DFT (PBE) predicts that monoclinic HfN₆Zr₅ (space group C2/m) has an E_form of -1.8 eV/atom.

r2SCAN meta-GGA predicts that monoclinic CoPd₄PtSi₃ (space group Pm) (remark: doubtful: it includes the strain energy of another functional's geometry) has an E_form of -0.5 eV/atom.